{"formula": "Ru2Sr2As2N", "sg": "C2/m", "xc": "r²SCAN", "mean Bader charge (Sr) [e]": 1.40, "mean Bader charge (Ru) [e]": 0.03, "mean Bader charge (As) [e]": -0.80, "mean Bader charge (N) [e]": -1.26}
{"formula": "Y2PdSn6", "sg": "Cmmm", "xc": "r²SCAN", "bulk modulus [GPa]": 68}